Simulation summary

1. La2PdPtO6 (C2/m): r2SCAN elastic constant C11 194 GPa, elastic constant C12 96.8 GPa, elastic constant C13 108 GPa, elastic constant C22 239 GPa, elastic constant C23 171 GPa, elastic constant C33 276 GPa
2. BiGaIr2S6 (P21/m): r2SCAN elastic constant C11 85.6 GPa, elastic constant C12 37.1 GPa, elastic constant C13 27.1 GPa, elastic constant C22 193 GPa, elastic constant C23 45.1 GPa, elastic constant C33 115 GPa
3. La2Ti3O9 (P63/m): r2SCAN (remark: elastically unstable) elastic constant C11 74.1 GPa, elastic constant C12 56.8 GPa, elastic constant C13 19.8 GPa, elastic constant C33 86.0 GPa, elastic constant C44 -14.0 GPa
4. N2 Se2 Sn1 (C2/m): r²SCAN+rVV10 elastic constant C46 1.7 GPa
5. O8 Se3 Sr2 (P-1): r2SCAN elastic constant C45 1.7 GPa, elastic constant C46 -7.1 GPa, elastic constant C56 -2.9 GPa
6. C24H24MnN6O8S2 (P-1): r²SCAN+rVV10 elastic constant C45 -5.1 GPa, elastic constant C46 1.3 GPa, elastic constant C56 -4.1 GPa
7. Co1 Cu1 O12 V4 (P1): r²SCAN+U elastic constant C45 0.4 GPa, elastic constant C46 -0.7 GPa, elastic constant C56 -0.2 GPa
8. Ga2 Se1 Te2 (Cc): r²SCAN+rVV10 elastic constant C11 50.1 GPa, elastic constant C12 23.2 GPa, elastic constant C13 11.4 GPa, elastic constant C22 68.9 GPa, elastic constant C23 14.6 GPa, elastic constant C33 96.0 GPa
9. Ni2 Zn5 (P4/mbm): r2SCAN elastic constant C11 221 GPa, elastic constant C12 95.0 GPa, elastic constant C13 58.0 GPa, elastic constant C33 275 GPa, elastic constant C44 22.4 GPa, elastic constant C66 51.1 GPa
10. Ga1 Hf1 Ir1 Ni1 (I-4m2): r2SCAN elastic constant C11 216 GPa, elastic constant C12 196 GPa, elastic constant C13 179 GPa, elastic constant C33 279 GPa, elastic constant C44 83.5 GPa, elastic constant C66 130 GPa
11. Al4 Sr3 Zn2 (C2/m): r2SCAN elastic constant C44 38.4 GPa, elastic constant C55 23.1 GPa, elastic constant C66 37.6 GPa, elastic constant C15 1.9 GPa, elastic constant C25 -3.5 GPa, elastic constant C35 -8.4 GPa
12. Hf4InSn (Cmmm): r2SCAN (remark: elastically unstable) elastic constant C11 204 GPa, elastic constant C12 90.9 GPa, elastic constant C13 58.6 GPa, elastic constant C22 159 GPa, elastic constant C23 91.6 GPa, elastic constant C33 205 GPa